Formula	Symmetry	Case	Functional	Result
(100)-oriented Hf1 N1 Ta1 surface	P4/nmm	8.2 Å thick	r²SCAN	mean nearest-neighbor separation 2.144 Å; film thickness (nucleus to nucleus) 6.815 Å; minimum interatomic distance 2.021 Å
Au5 Ca6 Pd1	C2/m	-	BEEF-vdW	density of electronic states g(E) within roughly 0.4 eV on either side of the Fermi level 0.579 states/eV per atom
(100)-oriented Al2 Ba1 Te4 surface	P4/nbm	16.9 Å thick	HSE06	mean nearest-neighbor separation 2.763 Å; film thickness (nucleus to nucleus) 15.87 Å; minimum interatomic distance 2.615 Å
As1 Bi1 Ca2	P4/mmm	-	optB88-vdW	density of electronic states g(E) within roughly 0.4 eV on either side of the Fermi level 0.449 states/eV per atom
(110)-oriented Al1 Au1 Ti1 surface	I4mm	4.1 Å thick	PBEsol	electron work function 4.49 eV
Ti3VC2Sb2	P3m1	-	PET-OMAD-S (machine-learned potential)	softest optical mode frequency at q = 0 (negative if unstable) 83.78 cm-1
Mo8 Ru1	I4/mmm	-	v2-sregTM	density of electronic states g(E) within roughly 0.4 eV on either side of the Fermi level 0.851 states/eV per atom
(100)-oriented Ba2 Fe1 O6 Sr1 surface	I4/m	8.8 Å thick	PBEsol	calculated band gap Eg 0.00 eV